Simulation summary

Q: What does r²SCAN+rVV10 give for the reaction O-H* + HfCl4 → O-HfCl3* + HCl on a-Al2O3 slab with 7.2 surface OH per nm² (1.11 nm² cell) (remark: one patch of a glass that a learned potential made; other bonds change too; the slab has a lower form)?
A: The bond distance of the new Hf-O bond in the final state is 2.03 angstrom.

Q: What does r²SCAN+rVV10 give for the reaction O-Hf(NEtMe)3* + OH → O-Hf(NEtMe)2(OH)* + NEtMe (ligand's substitution by a radical; following O-H* + Hf(NEtMe)4 → O-Hf(NEtMe)3* + HNEtMe; the grafted Hf is bonded to two O of the surface) on hydroxylated monoclinic HfO2(-111) with 2.3×10¹⁴ cm⁻² terminal and 2.3×10¹⁴ cm⁻² bridging OH groups (1.31 nm² cell)?
A: The product-state bond length of the newly formed Hf–O bond is 2.07 angstrom.